We ran HSE06 on r2SCAN geometries on a Zn atom (bonded to 4 O at 1.93 to 2.17 Å) in low-density a-InGaZnO4 (ρ = 4.75 g/cm³) (melt-quench model no. 1, without defects) (remark: such values missed their lab check; a learned potential made the glass) and found that its quadrupole coupling C_Q of ⁶⁷Zn is 48.4 MHz.

We ran PBEsol ΔSCF on r2SCAN+rVV10 geometries on an N atom (bonded to 2 C and Si, and to Al of the surface) of intact adsorbed SiH3(NEt2) on pristine NiAl(110) (adsorption density 1.08 nm⁻²) (remark: not checked against measurements) and found that its core-level N 1s binding-energy shift (relative to N bonded to 2 C and Si in gaseous SiH3(NEt2), after adding the adsorbate-free surface's work function) is -0.12 eV.

When the gas-phase reaction ZrCl(NH2)3 → Zr(NH2)3 + Cl is calculated with ωB97M-V//PBE0-D3(BJ) (remark: not checked against measurements), the bond dissociation enthalpy at 298 K is 512.2 kJ/mol, the Gibbs energy of reaction at 298 K and 1 bar is 473 kJ/mol, the Gibbs energy of reaction at 500 K and 1 bar is 447 kJ/mol and the Gibbs energy of reaction at 700 K and 1 bar is 421 kJ/mol.

We ran LAK on r2SCAN geometries on F-43m 3C-SiC with 1.56% N occupancy of the Si site (7.6×10²⁰ cm⁻³) (ordered neutral dopants, r2SCAN lattice parameters of the pristine host, site symmetry 3m, spin-orbit coupling neglected) (remark: not checked against measurements) and found that its share of the conduction band edge on N is 1.7 % and its spin splitting of the conduction band edge (minority minus majority) is -0.026 eV.

We ran rev-vdW-DF2//r2SCAN+rVV10 on the reaction C4H9S* + H2O → BuSH + OH* at a full inhibitor layer of butanethiol (bound by BuSH + OH* → C4H9S* + H2O; 3.3 per nm²) on amorphous HfO2 with 6.7×10¹⁴ OH/cm² (cell footprint 1.19 nm²) (remark: r2SCAN+rVV10 missed its lab check on layers' densities and losses; one patch of a glass that a learned potential made) and found that its reaction energy (from the separated reactants to the separated products) is 0.25 eV.

When the reaction Si-O + NH3 → Si-NH2 + H-O of one molecule with one Si-O bond in porous organosilicate glass (SiCOH) with two methyl groups to three Si (modelled as Si27C18O45H54) (at one 1.62 Å bond picked as typical, with the attacked Si bonded to 3 O and 1 C, and the leaving O to 2 Si at an angle of 141° to the bond, at the transition state) is calculated with r2SCAN+rVV10 (remark: the glass is a bond-switching model), the imaginary wavenumber with the rest of the glass held still is 468 cm-1, the distance from the attacked Si to the leaving O is 2.25 Å, the distance from the attacked Si to the molecule's N is 1.85 Å, the distance from the molecule's N to the transferred H is 1.17 Å and the distance from the leaving O to the transferred H is 1.31 Å.

When a Si atom (bonded to 2 H) of gaseous silylene (SiH2) (in the isolated-molecule limit) is calculated with r2SCAN on r2SCAN+rVV10 geometries, the Bader charge of Si (ground state) is 1.31 e and the Bader charge of Si (with the core hole, counting its charge) is 1.23 e.

When a C vacancy near the interface of SiO2 on 4H-SiC(11-20) (0.8 Å into the 4H-SiC from interface 2, at a site bonded to 1 O + 3 Si) is calculated with r²SCAN (remark: one site in one model; a metastable level in HSE06; a charge may be bound only by the small cell; an unsure charge correction; the same calculation in HSE06 missed its lab check), the transition level above valence band of 4H-SiC (-2/-3) is 0.24 eV.

We ran transition-state theory on r2SCAN+rVV10 on one H2 molecule in SiOₓ glass (x = 1.75, simulated as Si40O70) (remark: not checked against measurements; the glass is a bond-switching model; uncertain by an order of magnitude or more; a real film may be far more permeable) and found that its log10 of the permeability in mol/(m s Pa) (dilute gas, 25 °C, median over 5 cells) is -20.9, its log10 of the permeability in mol/(m s Pa) (dilute gas, 200 °C, median over 5 cells) is -18.0, its log10 of the permeability in mol/(m s Pa) (dilute gas, 400 °C, median over 5 cells) is -16.4 and its log10 of the permeability in mol/(m s Pa) (dilute gas, 900 °C, median over 5 cells) is -14.7.

We ran r²SCAN on substitutional platinum on the cobalt site in cubic cobalt disilicide (CoSi2) (#225) and found that its Bader charge of Pt is -2.41 e, its magnetic moment of Pt is 0.0 μB, its relaxation volume is 9.0 Å³ and its shortest Pt-Si distance is 2.45 Å.

We ran HISS on the cobalt interstitial in 4H-carborundum (μ_tot(q = 0) = 1 μB, μ_tot(q = -1) = 0 μB) (remark: one charge is never the lowest (negative U); such values missed their lab check) and found that its vertical emission energy if radiative (electron capture at charge 0) is 0.75 eV, its vertical photoionization energy (electron release from charge -1) is 1.50 eV, its vertical emission energy if radiative (hole capture at charge -1) is 2.18 eV and its vertical photoionization energy (hole release from charge 0) is 2.93 eV.

We ran DD-PBE0 on HSE06 geometries on the ruthenium interstitial in diamond cubic elemental silicon (charge +1, spin 1/2, about D2d symmetry, nucleus: Si with 4 Si at 2.35 to 2.38 Å and 1 Ru at 2.77 Å, 2.77 Å from the atom with the most spin, mean of 2 alike) (remark: rough, as it's sensitive to the k-mesh; the isotropic part lacks core polarization) and found that its isotropic ²⁹Si hyperfine coupling a is -2.80 MHz and its axial ²⁹Si hyperfine coupling b (A∥ = a + 2b) is -2.21 MHz.

We ran HSE06 (relaxed in HSE06) on interstitial H in amorphous In-Zn oxide (In:Zn = 2:1) (168-atom sample no. 7) (remark: a learned potential made the glass; the activation energy is too high, to judge by measurements) and found that its long-range migration barrier from the deepest site (charge +1) is 1.39 eV.

We ran ωB97M-V//ωB97X-D3(BJ) on the gas-phase dissociative electron attachment e⁻ + SeCl(OEt) → Se(OEt)⁻ + Cl (remark: not checked against measurements) and found that its thermochemical threshold energy at 0 K is 0.83 eV.

When AlMe3 adsorbed on Ru(0001), with a full layer of H in fcc hollows (adsorbed without dissociation, 0.99/nm²) is calculated with r2SCAN+rVV10, the shortest nonbonded distance from adsorbate Al to surface H is 2.43 Å and the largest change in Al-C bond length on adsorption is 0.010 Å.

When the solute Ru on the (111) surface of Cu (Fm-3m) (unreconstructed, with the B step (close-packed, with a triangular microfacet), on the vicinal (332) surface with terraces 11.7 Å wide, one Ru per 7.6 Å of step, with Ru in place of a top-layer Cu atom at the step's foot) is calculated with r2SCAN+rVV10 on rescaled PBEsol geometries (remark: relaxed with another moment than this method's), the magnetic moment of Ru is 0.0 μB.